Computed values

compound & space group & system & method & remark & result \\
\hline
LaLuS₃ & Pnma & - & HSE06+BSE & - & real part of the complex refractive index at 589 nm with excitonic effects 2.728 \\
TeAsI & P3m1 & - & rev-vdW-DF2 & - & lowest ω_opt(Γ) (< 0 if imaginary) 71.66 cm⁻¹ \\
Ti4SnSiC2 & P-6m2 & +1% uniaxial strain along [11-20], other dimensions held & MACE-MPA-0 (machine-learned potential) & - & E_strain 1.259 meV/atom; uniaxial stress (tension positive) 2.844 GPa \\
Ti₂Fe₂Rh₂GaAl & P4̄m2 & strained +4.5% in shear between [100] and [001] & HSE & - & computed lowest direct band-gap energy E_dir 0.900 eV; E_strain 12.68 meV/atom; shear component of the stress tensor 7.116 GPa \\
RbIF₆ & R3̄m & - & r²SCAN & - & mean atomic volume 18 A^3/atom \\
Ta2TiWCo8 & P-4m2 & at 8 GPa & MACE-MPA-0 (machine-learned potential) & - & mean atomic volume 12 A^3/atom \\
LiNbPt2 & P4/mmm & -1% biaxial strain in the (001) plane & WC & doubtful & average Fermi velocity 5.602 10⁵ m/s \\
Sc₂TiAs₃ & I4/mmm & - & r²SCAN & - & E_f -1.4 eV atom⁻¹ \\
Ni₅Si & Cmmm & under biaxial strain of +1.6% in the (001) plane & r²SCAN & - & N(E) within ~0.2 eV of E_F 0.816 states/eV per atom; spin polarization near the Fermi level -51.72 %; maximum spin magnetic moment on a single atom 0.429 Bohr magnetons \\
Si₇Ge₂Sn₅ & R3m & 3 GPa & r²SCAN & - & lattice parameter a 4.103 angstrom; c 70.43 angstrom; D_calc 4.538 g cm⁻³; mean nearest-neighbour distance 2.447 angstrom; distance from silicon to the closest atom in its first coordination shell 2.318 angstrom; first-shell Si bond distance (max.) 2.561 angstrom \\
Cs₂KVBr₆ & Fm3̄m & spin-paired calculation & GGA-PBEsol & - & energy relative to the ferromagnetically initialized configuration 802.5 meV per V atom \\
HgGaCl4 & P-1 & +1.2% uniaxial strain along [100] & HSE06+D3 & - & lattice parameter a 6.624 angstrom; lattice constant b 6.727 angstrom; c 9.406 angstrom; D_calc 3.855 g cm⁻³; mean nearest-neighbour distance 2.237 angstrom; distance from mercury to the closest atom in its first coordination shell 2.499 angstrom \\